Calculations on Rb2Bi2Cl5F3 [Amm2] with r2SCAN+rVV10 yield a static dielectric constant κ of 20.0.